DFT results

W at the Σ9 (221)[1-10] symmetric tilt grain boundary in fcc Rh, substituting for Rh, 4.62 solute atoms per nm² by DFT (r2SCAN) → nearest-neighbor W-Rh distance (shortest) 2.64 Å, nearest-neighbor W-W distance (shortest) 2.69 Å, tungsten solute charge by Bader partitioning 1.01 e, expansion normal to the boundary relative to the clean boundary 0.05 Å